{"compound": "non-crystalline In–Ga–Zn oxide with [In]:[Ga]:[Zn] = 1:4:1", "system": "O atom (bonded to 3 Ga; 1.96 Å from the defect) at an O vacancy (charge +2; the missing O was bonded to 3 Ga; nearest metals Ga at 1.8 Å, Ga at 2.1 Å, Ga at 2.3 Å, In at 2.8 Å and Ga at 3.3 Å)", "method": "HSE06 on r²SCAN geometries", "remark": "such values missed their lab check; a learned potential made the glass; includes a lasting rearrangement of the glass", "¹⁷O NMR quadrupolar coupling parameter C_Q [MHz]": 5.69}
{"compound": "amorphous In-Ga mixed oxide with a molar In-to-Ga ratio of 1:1", "system": "O atom (bonded to 3 In and 1 Ga; 3.50 Å from the defect) at an O vacancy (charge 0; the missing O was bonded to 2 In and 1 Ga; nearest metals In at 1.6 Å, In at 1.8 Å, Ga at 2.2 Å, Ga at 3.6 Å and Ga at 3.7 Å)", "method": "LAK on r²SCAN geometries", "remark": "such values missed their lab check; a learned potential made the glass", "¹⁷O NMR quadrupolar coupling parameter C_Q [MHz]": -2.19}
{"compound": "amorphous InGaZnO4", "system": "O atom (of a hydroxyl; neighbours Ga at 1.84 Å (which has 5 O), Zn at 2.00 Å (5 O); H at 0.995 Å; 1.0 Å from the defect) at interstitial H (charge -1; as a hydroxyl; nearest metals Zn at 2.3 Å, Ga at 2.5 Å, Zn at 2.8 Å, Ga at 2.9 Å and Ga at 3.2 Å)", "method": "HSE06 on r²SCAN geometries", "remark": "such values missed their lab check; a learned potential made the glass; it may ionize in a larger cell; metals trap two of the electrons, and in HSE06 such forms are almost never as stable as charge +1; includes a lasting rearrangement of the glass", "¹⁷O NMR quadrupolar coupling parameter C_Q [MHz]": 6.01, "quadrupolar asymmetry": 0.68}
{"compound": "non-crystalline In–Ga–Zn oxide with [In]:[Ga]:[Zn] = 1:3:6", "system": "O atom (bonded to 2 Ga and 2 Zn; to 2 Ga and 1 Zn without the defect; 3.69 Å from the defect) at interstitial H (charge -1; as a hydroxyl; nearest metals Zn at 2.4 Å, Zn at 2.5 Å, Zn at 2.6 Å, Ga at 2.6 Å and Zn at 3.0 Å)", "method": "LAK on r²SCAN geometries", "remark": "such values missed their lab check; a learned potential made the glass; metals trap two of the electrons, and in HSE06 such forms are almost never as stable as charge +1; includes a lasting rearrangement of the glass", "¹⁷O NMR quadrupolar coupling parameter C_Q [MHz]": 4.87}
{"compound": "non-crystalline In–Ga–Zn oxide with [In]:[Ga]:[Zn] = 2:1:1", "system": "O atom (bonded to 3 In; to 4 In without the defect; 3.04 Å from the defect) at an O vacancy holding one H (charge -1; as H on metal; the missing O was bonded to 3 In and 1 Zn; nearest metals Ga at 1.6 Å, In at 1.7 Å, In at 2.4 Å, Zn at 3.0 Å and In at 3.6 Å)", "method": "LAK on r²SCAN geometries", "remark": "such values missed their lab check; a learned potential made the glass; metals trap two of the electrons, and in HSE06 such forms are almost never as stable as charge +1", "¹⁷O NMR quadrupolar coupling parameter C_Q [MHz]": -5.01}
{"compound": "non-crystalline In–Ga–Zn oxide with [In]:[Ga]:[Zn] = 2:2:1", "system": "O atom (bonded to 2 In and 1 Ga at 1.80 to 2.10 Å), defect-free, melt-quenched sample 2", "method": "HSE06 on r²SCAN geometries", "remark": "such values missed their lab check; a learned potential made the glass", "¹⁷O NMR quadrupolar coupling parameter C_Q [MHz]": 5.43}
{"compound": "non-crystalline In–Ga–Zn oxide with [In]:[Ga]:[Zn] = 2:1:2", "system": "O atom (of a hydroxyl; neighbours Zn at 1.91 Å (which has 4 O), Zn at 2.03 Å (4 O), In at 2.28 Å (6 O); H at 1.017 Å; 1.02 Å from the defect) at interstitial H (charge -1; as a hydroxyl; nearest metals Zn at 2.4 Å, In at 2.5 Å, Zn at 2.7 Å, Zn at 2.7 Å and In at 2.9 Å)", "method": "LAK on r²SCAN geometries", "remark": "such values missed their lab check; a learned potential made the glass; metals trap two of the electrons, and in HSE06 such forms are almost never as stable as charge +1; includes a lasting rearrangement of the glass", "¹⁷O NMR quadrupolar coupling parameter C_Q [MHz]": -4.69, "quadrupolar asymmetry": 0.77}
{"compound": "non-crystalline In–Ga–Zn oxide with [In]:[Ga]:[Zn] = 3:1:2", "system": "O atom (bonded to 2 In and 2 Zn at 1.98 to 2.34 Å), defect-free, melt-quenched sample 4", "method": "r²SCAN with semicore states", "remark": "such values missed their lab check; a learned potential made the glass", "¹⁷O NMR quadrupolar coupling parameter C_Q [MHz]": -3.20}
{"compound": "amorphous In-Ga-Zn oxide (In:Ga:Zn = 5:1:6)", "system": "O atom (bonded to 2 In and 1 Ga; 3.99 Å from the defect) at an O vacancy holding two H (charge 0; as two H on metals; the missing O was bonded to 1 In and 3 Zn; nearest metals Zn at 1.9 Å, Zn at 1.9 Å, In at 2.1 Å, Zn at 2.2 Å and In at 3.6 Å)", "method": "DFT (r2SCAN)", "remark": "such values missed their lab check; a learned potential made the glass", "¹⁷O NMR quadrupolar coupling parameter C_Q [MHz]": 2.65, "quadrupolar asymmetry": 0.83}
{"compound": "amorphous In-Ga mixed oxide with a molar In-to-Ga ratio of 2:1", "system": "O atom (bonded to 2 In and 2 Ga; 3.49 Å from the defect) at an O vacancy (charge +2; the missing O was bonded to 3 In and 1 Ga; nearest metals Ga at 2.1 Å, In at 2.4 Å, In at 2.6 Å, Ga at 3.2 Å and In at 3.3 Å)", "method": "LAK on r²SCAN geometries", "remark": "such values missed their lab check; a learned potential made the glass", "¹⁷O NMR quadrupolar coupling parameter C_Q [MHz]": 3.23}
{"compound": "non-crystalline In–Ga–Zn oxide with [In]:[Ga]:[Zn] = 3:1:1", "system": "O atom (bonded to 3 In at 2.05 to 2.11 Å), defect-free, melt-quenched sample 1", "method": "r²SCAN with semicore states", "remark": "such values missed their lab check; a learned potential made the glass", "¹⁷O NMR quadrupolar coupling parameter C_Q [MHz]": 6.07}
{"compound": "amorphous Ga-Zn oxide (Ga:Zn = 1:1)", "system": "O atom (bonded to 1 Ga and 3 Zn; 3.39 Å from the defect) at interstitial H (charge -1; as H on metal; nearest metals Zn at 1.6 Å, Ga at 2.6 Å, Zn at 2.6 Å, Zn at 3.0 Å and Ga at 3.1 Å)", "method": "LAK on r²SCAN geometries", "remark": "such values missed their lab check; a learned potential made the glass; usually not the lowest form at this charge; the sign means little, as η is near 1", "¹⁷O NMR quadrupolar coupling parameter C_Q [MHz]": 2.20}